DFT results

[PBEsol] SrIBr (Pnma, No. 62): maximum phonon frequency at Γ (simulation cell) = 135.2 cm⁻¹
[PBEsol] ScPdCu4 (F-43m): maximum phonon frequency at Γ (simulation cell) = 350.5 cm⁻¹, Poisson's ratio ν_H in the Hill approximation = 0.322, longitudinal acoustic velocity (polycrystalline average) = 5.259 km s⁻¹, transverse acoustic velocity v_T in polycrystalline form = 2.696 km s⁻¹, Debye temperature derived from elastic moduli = 380.5 K
[LDA] La₂YCu₃O₆ (C2/m, No. 12): maximum phonon frequency at Γ (simulation cell) = 681.8 cm⁻¹, ΔH_mix relative to LaCuO₂ (R3̄m) and YCuO₂ (R3̄m) = 9.388 meV/atom
[PBEsol] RbLiMgSe₂ (I4̄m2, No. 119): maximum phonon frequency at Γ (simulation cell) = 416.7 cm⁻¹
[r2SCAN] ordered MgSi₀.₅Ge₀.₅O₃ (C2/m, No. 12): maximum phonon frequency at Γ (simulation cell) = 794.6 cm⁻¹, ΔH_mix relative to MgSiO₃ (Cmcm) and MgGeO₃ (Cmcm) = 9.674 meV/atom
[r2SCAN+D3(BJ)] BrCl (Cm): maximum phonon frequency at Γ (simulation cell) = 357.3 cm⁻¹
[HSE06+D3] SeAsPO6F2 (P3): maximum phonon frequency at Γ (simulation cell) = 1034 cm⁻¹, ΔH_mix relative to SeP₂O₆F₂ (P3̄) and SeAs₂O₆F₂ (P3̄) = 1.601 meV/atom
[r2SCAN] ordered Al₂STe₁.₅Se₀.₅ (P1, No. 1): maximum phonon frequency at Γ (simulation cell) = 480.9 cm⁻¹, ΔH_mix relative to Al₂SSe₂ (Imm2) and Al₂STe₂ (Imm2) = 9.837 meV/atom
[PBEsol] Ga₃Sb₂N (Cmc2₁, No. 36): maximum phonon frequency at Γ (simulation cell) = 531.0 cm⁻¹, ΔH_mix relative to GaN (P63mc) and GaSb (P63mc) = 165.1 meV/atom
[SevenNet-0 (machine-learned potential)] Sc₃BiAs₄O₁₆ (P2, No. 3): maximum phonon frequency at Γ (simulation cell) = 828.8 cm⁻¹, ΔH_mix relative to BiAsO₄ (Pbcn) and ScAsO₄ (Pbcn) = 16.17 meV/atom
[EAM (force field)] L12 TiPd₃: maximum phonon frequency at Γ (simulation cell) = 253.2 cm⁻¹
[PBEsol] wurtzite MgO (P63mc): maximum phonon frequency at Γ (simulation cell) = 562.8 cm⁻¹
[PBEsol] ordered GaSb₀.₅As₀.₅ (Cm, No. 8): maximum phonon frequency at Γ (simulation cell) = 247.1 cm⁻¹, ΔH_mix relative to GaAs (P63mc) and GaSb (P63mc) = 30.20 meV/atom
[SevenNet-0 (machine-learned potential)] CsCl-type ZrRu: maximum phonon frequency at Γ (simulation cell) = 149.1 cm⁻¹
[HSE06+D3(BJ)] As2Se2IBr (Pm): maximum phonon frequency at Γ (simulation cell) = 267.8 cm⁻¹, ΔH_mix relative to AsSeBr (P21/m) and AsSeI (P21/m) = 0.354 meV/atom
[PBEsol] BaMnSO (P2₁/m, No. 11), (010) biaxial strain, ε_∥ = +2%, ε_⊥ = 0 (remark: doubtful: it relaxed to a cell whose proportions differ from the given one's by over 8%): maximum phonon frequency at Γ (simulation cell) = 620.6 cm⁻¹, largest single-site spin moment (m_max) = 3.490 μ_B, energy relative to the unstrained structure = 7.400 meV/atom, mean in-plane stress σ_∥ (positive = tensile) = 2.949 GPa
[PET-OMat-S (machine-learned potential)] Li₃RhO₄ (Cmmm, No. 65), +1% (010) biaxial strain: maximum phonon frequency at Γ (simulation cell) = 627.8 cm⁻¹, energy relative to the unstrained structure = 0.882 meV/atom, mean in-plane stress σ_∥ (positive = tensile) = 1.537 GPa
[PET-MAD-S 1.6+D3(BJ) (machine-learned potential)] ordered Sr₀.₅Ca₀.₅BiF₅ (C2, No. 5): maximum phonon frequency at Γ (simulation cell) = 430.4 cm⁻¹
[r2SCAN] YAlIn₂F₈ (P1̄, No. 2): maximum phonon frequency at Γ (simulation cell) = 592.7 cm⁻¹
[r2SCAN] Ba₅SrZrO₈ (Immm, No. 71): maximum phonon frequency at Γ (simulation cell) = 548.5 cm⁻¹, ΔH_mix relative to Sr₆ZrO₈ (Fm3̄m) and Ba₆ZrO₈ (Fm3̄m) = 12.29 meV/atom
[r2SCAN] LiVS3 (P1): maximum phonon frequency at Γ (simulation cell) = 555.2 cm⁻¹
[r2SCAN] ZnAs₂ (P3̄m1, No. 164): maximum phonon frequency at Γ (simulation cell) = 199.3 cm⁻¹
[r2SCAN] ordered Cd₀.₂₅Hg₀.₇₅Te₀.₇₅Se₀.₂₅ (Cm, No. 8): maximum phonon frequency at Γ (simulation cell) = 169.5 cm⁻¹, ΔH_mix relative to CdHg₃Se₄ (I4̄2m) and CdHg₃Te₄ (I4̄2m) = 5.681 meV/atom
[HSE06+D3] HfZrBr8 (P2): maximum phonon frequency at Γ (simulation cell) = 285.2 cm⁻¹, ΔH_mix relative to ZrBr₄ (P2/c) and HfBr₄ (P2/c) = 0.106 meV/atom